DFT results

Compound	Space group	System	Method	Remark	Result
CH2CHCCH* on Ru(10-11)	-	-	detailed balance with unit sticking on rev-vdW-DF2	this method missed its lab check on binding energies	log10 of the desorption rate constant in s⁻¹ (200 °C) -26.3; log10 of the desorption rate constant in s⁻¹ (300 °C) -18.4; log10 of the desorption rate constant in s⁻¹ (400 °C) -12.9
Pd2Si	P-62m, hexagonal	0.2 atomic percent excess palladium	PBEsol + dilute-defect thermodynamics	the same calculation in r2SCAN missed its lab check on diffusion in compounds; a lower path may exist; may not be converged with the cell's size; the crystal distorts easily, so it may depend on the cell	effective activation energy at 300 °C of diffusion by the Pd antisite-vacancy pair, formation plus migration (in the basal plane) 2.41 eV
monoclinic HfO2(001) on amorphous SiO2	-	O atom (bonded to 1 Si at 1.64 Å and 2 Hf at 2.15 to 2.23 Å; 2.2 Å from the defect's centre; 0.1 Å into the amorphous SiO2 from the interface) at an O vacancy with added 2 H (charge 0; 0.3 Å into the amorphous SiO2 from the interface) in a stack	HSE06 ΔSCF	atoms' shifts narrowly missed their lab check; one small model of the interface; atoms move off their sites	core-level O 1s binding-energy shift (relative to the same atom without the defect) -0.06 eV
β-Ga2O3	C2/m, monoclinic	vanadium-on-Ga substitution, Wyckoff position 4i, 6-fold coordinated by O, average bond length 2.00 Å	DD-RSH-CAM	a charge may not be stable; this method missed its lab check	lowest stable charge -1 e
self-trapped holes (a peroxide at charge +2) in amorphous In-Ga-Zn oxide (In:Ga:Zn = 3:1:2)	-	on atoms within a few Å of an O site at the top of the valence band, originally bonded to Zn at 1.95 Å, Zn at 2.00 Å, In at 2.08 Å, Zn at 2.39 Å, Fermi level at the conduction band minimum, against the perfect film	HSE06 (relaxed in HSE06)	a learned potential made the glass; not checked against measurements, and a related check on crystals missed; one site in one model	formation energy (charge +2) 1.99 eV; formation energy (charge +1) 1.61 eV
the gas-phase reaction LiCp → Li + Cp	-	-	a collision-limit estimate on ωB97M-V//PBE0-D3(BJ)	not checked against measurements	log10 of an upper bound on the high-pressure rate constant in s⁻¹ (200 °C) -22.2; log10 of an upper bound on the high-pressure rate constant in s⁻¹ (300 °C) -15.2; log10 of an upper bound on the high-pressure rate constant in s⁻¹ (400 °C) -10.3
amorphous SiO2 with 4.1 OH/nm²	-	reaction O-H* + HfCp(NMe2)3 → O-Hf(C5H5)(NMe2)2* + HNMe2 (HfCp(NMe2)3 = (cyclopentadienyl)tris(dimethylamido)hafnium) at a full inhibitor layer of trimethoxy(propyl)silane (bound by Si(nPr)(OMe)3 + H* → SiC5H13O2* + CH4O; 2.8 per nm²), A = 1.45 nm² per cell	HSE06-D3(BJ)//r²SCAN+rVV10	not checked against measurements; one patch of a glass that a learned potential made; the slab has a lower form	reaction energy (from the separated reactants to the separated products) 1.28 eV
one Cr atom on free-standing monolayer InSe with one Se vacancy in the upper face	-	-	HSE06+rVV10 on r²SCAN+rVV10 geometries	not checked against measurements; a trap on the path costs more to leave; from below, a trap on the path costs more to leave	barrier to pass through the sheet from where it lands (from above) 0.84 eV; barrier to pass through the sheet from where it lands (from below) 0.32 eV
substrate-free ZrO2 film 2 cation layers thick, cut parallel to the (111) plane of the monoclinic P21/c crystal	-	bare surfaces	r²SCAN+rVV10	this method missed its lab check	change from the bulk in the spacing between cation layers 1 and 2 (counted from the surface, mean of both faces) -1.3 %
wurtzite AlN with Nd on 25% of the cation sites	-	stress-free, one quasi-random Al36Nd12N48 cell, lowest unconstrained path found for polarization reversal in 48 formula units	r²SCAN+rVV10	4f levels left out	volume per cation site (at the transition state) 25.10 Å³; c/a ratio (at the transition state) 1.581; calculated band gap (at the transition state) 2.7 eV
interstitial H in non-crystalline In-Zn oxide of metal ratio In:Zn = 2:1	-	168-atom cell, configuration 6, Fermi energy at the conduction band edge, ½H2 reference	HISS	a learned potential made the glass; not checked against measurements	formation energy at the most stable site (charge +1) -0.87 eV; formation energy at the most stable site (charge -1, counting only the hydride at -1) 0.82 eV
Sc atom dissolved interstitially in amorphous SiO2	-	q = +3, midgap Fermi level, mean over the most stable site in each supercell	r2SCAN	not checked against measurements; a learned potential made the glass	solution energy (against bulk Sc) 1.63 eV; solution energy (against a free Sc atom) -2.38 eV
an isolated pair of neutral Li and Cu atoms	-	lowest electronic state found, relative to the separate atoms	scalar-relativistic LDA	not checked against measurements	interaction energy (1.3 Å apart) 2.118 eV; interaction energy (1.4 Å apart) 0.668 eV; interaction energy (1.5 Å apart) -0.363 eV; interaction energy (1.6 Å apart) -1.101 eV; interaction energy (1.8 Å apart) -1.987 eV
β-Si3N4(0001) with surface densities of 6.0 nm⁻² for NH2 and 6.0 nm⁻² for NH	-	band of the antisymmetric N-H stretch of NH2 bonded to Si (2 modes per cell) at the reacting site after the step N-H* + Hf(NEtMe)4 → N-Hf(NEtMe)3* + HNEtMe, in-plane cell area of 1.5 nm²	rev-vdW-DF2	such values missed their lab check in r2SCAN+rVV10; the product may have lower forms	harmonic wavenumber (intensity-weighted mean) 3475 cm-1
one Cl atom replacing one O atom in amorphous In-Ga-Zn oxide (In:Ga:Zn atomic ratio 1:1:4)	-	O site with d(O–Ga) = 1.82 Å and d(O–Zn) = 1.90, 1.94 Å in the defect-free cell	HSE06 (relaxed in HSE06)	a learned potential made the glass; not checked against measurements; one site in one model	reaction energy of filling the O vacancy (negative if favourable) (from ½Cl2, charge 0 when empty and +1 when filled, Fermi level at the conduction band minimum) -1.91 eV; reaction energy of filling the O vacancy (negative if favourable) (from ½Cl2, charge +2 when empty and +1 when filled, Fermi level at the conduction band minimum) -2.62 eV
Pd6 cluster on Cu(111)	-	non-reacted adsorption configuration	r²SCAN+rVV10	this method missed its lab check; a larger cell may hold a lower, longer shape	energy of the heaped or upright form less the flat-lying form 0.94 eV
TaSi2	P6_222, hexagonal	Ti-on-Si substitution, rich limits from the elemental reference phases or the onset of spontaneous vacancy formation, neglecting secondary compound phases	RPBE on r²SCAN geometries	not checked against measurements	solution energy (Ta-rich, Ti from bulk Ti) 0.21 eV; solution energy (Si-rich, Ti from bulk Ti) 0.88 eV
Si-I	-	Pd substitutional, neutral, defect concentration 1 × 10²⁰ cm⁻³	r²SCAN + T-matrix and Boltzmann transport	this method missed its lab check; rough, as its electronic state depends on the k-points; rough, as an atom is too loosely held to be harmonic	mean phonon-defect scattering rate from the force-constant change alone (1 THz) 100 ns⁻¹; mean phonon-defect scattering rate from the force-constant change alone (1.5 THz) 200 ns⁻¹; mean phonon-defect scattering rate from the force-constant change alone (2 THz) 65 ns⁻¹; mean phonon-defect scattering rate from the force-constant change alone (3 THz) 140 ns⁻¹; mean phonon-defect scattering rate from the force-constant change alone (4 THz) 120 ns⁻¹; mean phonon-defect scattering rate from the force-constant change alone (6 THz) 110 ns⁻¹
CF3 on amorphous HfO2 with 6.7 OH/nm²	-	molecular adsorption, coverage 0.84 nm⁻²	HSE06-D3//r²SCAN+rVV10	not checked against measurements; one small patch, and a learned potential made the glass	adsorption energy (negative if bound) -0.56 eV
the reaction acac* + CH3OH* → Hacac* + CH3O* on Rh(211)	-	Hacac: acetylacetone (enol), acac: acetylacetonate	RPBE//rev-vdW-DF2	-	activation barrier from the separately adsorbed reactants 0.78 eV
the aqueous cleavage of the Si-O bond of Si(CH3)3-OSi(OH)3 (a cluster model of a silylated oxide or low-k film) by NH2O⁻	-	3 further explicit waters, etchant at 1 mol/L, associative path	ωB97M-V/SMD//B3LYP-D4	this method missed its lab check; the change with temperature is unreliable	Gibbs energy barrier at 80 °C (largest rise from the reactants or any minimum reached first) 90.0 kJ/mol; log10 of the Eyring rate per bond in s⁻¹ (80 °C, 1 mol/L of etchant) -0.4
HfF4(100) surface	-	reaction Hf(SCH3)* + F* + CH3SH(g) → Hf(SCH3)2* + HF(g) at a top Hf atom (originally bonded to 6 F), surface area of 1.52 nm² per cell	HSE06-D3(BJ)//r²SCAN+rVV10	not checked against measurements; a state may be metastable	reaction energy of the ligand's uptake 0.66 eV
gaseous CoH(CO)⁺	-	quartet, cation of: carbonylhydridocobalt	B2GP-PLYP-D3(BJ)//ωB97X-D3(BJ)	a ground state's spin is unsure	electronic energy of the doublet relative to the quartet -0.01 eV
gas-phase reaction PMe2(vinyl) → PMe2 + vinyl	-	-	a collision-limit estimate on ωB97M(2)//PBE0-D3(BJ)	not checked against measurements	log10 of an upper bound on the high-pressure rate constant in s⁻¹ (200 °C) -19.7; log10 of an upper bound on the high-pressure rate constant in s⁻¹ (300 °C) -12.9; log10 of an upper bound on the high-pressure rate constant in s⁻¹ (400 °C) -8.2
theta-CuAl2	I4/mcm, tetragonal	P-on-Al substitution	r2SCAN	not checked against measurements	relaxation volume -1.3 Å³; slope of the formation energy with tensile biaxial strain in the (001) plane 68 meV/%; slope of the formation energy with tensile strain under uniaxial stress along [100] 22 meV/%
bare Co(0001)	-	O atom (in ClMoO2; bonded to Mo, and to 3 Co of the surface) of reacted MoO2Cl2 (split into ClMoO2 (on Co) and Cl (on Co)), coverage 1.19 per nm²	RPBE ΔSCF on r²SCAN+rVV10 geometries	its lab check passed, but had no case like this; other products may be lower	core-level O 1s binding energy (from the Fermi level, calibrated to one measured line) 530.55 eV
aqueous equilibrium [In(C6H5N3)(H2O)5]³⁺ + H2O ⇌ [In(C6H4N3)(H2O)6]²⁺ + H⁺	-	ligand, in any protonation state: benzotriazole	LC-ωPBE-D3(BJ)/SMD//B3LYP-D4 with no outer waters and a literature proton hydration energy	the same calculation in ωB97M-V/SMD missed its lab check; the method's mean absolute error on like measurements is 4.1 log units	pKa at 25 °C 7.0
amorphous 5:1:6 indium-gallium-zinc oxide	-	O atom (bonded to 1 Ga and 3 Zn; 3.06 Å from the defect) at interstitial H (charge -1; as H on metal; nearest metals Ga at 1.6 Å, Ga at 2.4 Å, Zn at 2.4 Å, Zn at 2.9 Å and In at 3.2 Å)	r2SCAN	such values missed their lab check; a learned potential made the glass; usually not the lowest form at this charge	quadrupole coupling C_Q of ¹⁷O -2.30 MHz; field-gradient asymmetry η 0.62
amorphous phase of InGaZnO4 (270 K/ps quench)	-	O atom (neighbours Ga at 1.81 Å (which has 4 O), In at 2.07 Å (6 O), In at 2.26 Å (6 O)), defect-free quenched configuration #1, spectral broadening 1 eV, measured ZnO peak used as the energy calibration standard	r²SCAN with a full core hole	such values missed their lab check; a learned potential made the glass	onset of the O K-edge absorption (where the cross-section reaches 0.25 Mb) 531.57 eV; centroid of the O K-edge absorption (over 528 to 548 eV) 538.43 eV; peak energy of the O K-edge absorption (1st of 3 peaks) 533.2 eV; peak energy of the O K-edge absorption (2nd of 3 peaks) 537.1 eV; peak energy of the O K-edge absorption (3rd of 3 peaks) 540.4 eV
Mo (110), bare	-	reaction [CH3O3S]* + MoCl5 → Cl* + [CH3O3S]MoCl4* at a full inhibitor layer of methanesulfonic acid (bound by MeSO3H → CH3SO3* + ½ H2; 5.9 per nm²), A = 1.54 nm² per cell	rev-vdW-DF2//r²SCAN+rVV10	not checked against measurements	reaction energy (from the separated reactants to the adsorbed products) 0.08 eV
amorphous In-Ga oxide (In:Ga = 1:2)	-	In atom (neighbours O at 2.12, 2.14, 2.15 and 2.31 Å; nearest metal Ga at 3.00 Å; 2.0 Å from the defect) with the most spin in its sphere at an O vacancy (charge +1; the missing O was bonded to 1 In and 3 Ga; nearest metals In at 2.0 Å, Ga at 2.1 Å, Ga at 2.2 Å, Ga at 2.4 Å and Ga at 3.1 Å)	r2SCAN	a learned potential made the glass; this form is never the stable one in HSE06	net s spin on the atom (in its PAW sphere) 0.152 electrons; net p spin on the atom (in its PAW sphere) 0.062 electrons; net d spin on the atom (in its PAW sphere) 0.005 electrons
fluorine substituting for oxygen in amorphous gallium zinc oxide with Ga:Zn = 1:1	-	charge -1, as a fluoride ion, with two electrons trapped near it, with F bonded to Ga at 1.90 Å, Zn at 2.01 Å	r2SCAN	a learned potential made the glass	highest harmonic wavenumber of the defect's atoms, with the host held 456 cm-1; Bader charge of that F -0.80 e